Simulation summary

orthorhombic BiCl₃ (No. 63) | r²SCAN+D4 | minimum energy spacing between the highest and second-highest valence bands near the band edge: 0.00 eV | m_h* along the lightest direction: 1.42 m₀ | highest hole effective mass in any crystal direction: 3.20 m₀ | VB1–VB2 splitting at the VBM: 0.05 eV | avg. intralayer hole eff. mass: 1.67 m₀
tetragonal PtHgBi₂ (No. 123) | r²SCAN+rVV10 | mass density: 13.54 g cm⁻³ | cohesive energy: 3.03 eV atom⁻¹ | DOS at E_F: 0.39 per eV per atom